DFT results

At the PBEsol on HSE06 geometries level, the Li(Al)–Mg(Al) pair in 2H-aluminum nitride (charge -1, spin 1, about Cs symmetry, nucleus: Al with 4 N at 1.85 to 1.91 Å, 1.85 Å from the atom with the most spin, mean of 2 alike) (remark: the isotropic part lacks core polarization) shows an isotropic ²⁷Al HFCC of -11.4 MHz and a b(²⁷Al) = (A∥ − A_iso)/2 of 0.64 MHz.
At the r2SCAN on HSE06 geometries level, the N(O)–V(Al) pair in θ-alumina (charge -2, spin 1, on the Al site with 4 O at a mean 1.77 Å and the O site with 3 Al at a mean 1.83 Å, about Cs symmetry, nucleus: Al with 6 O at 1.84 to 1.96 Å, part of the defect, 3.53 Å from the atom with the most spin) (remark: the isotropic part lacks core polarization) shows an isotropic ²⁷Al HFCC of -0.17 MHz and a b(²⁷Al) = (A∥ − A_iso)/2 of 0.45 MHz.